{"compound": "gas-phase ion-pair formation e⁻ + CoCp(OH2) → CoCp⁻ + H2O⁺ + e⁻", "method": "r²SCAN-D4//ωB97X-D3(BJ)", "remark": "not checked against measurements; a structure keeps a stray imaginary mode", "thermochemical threshold at 0 K [eV]": 12.32}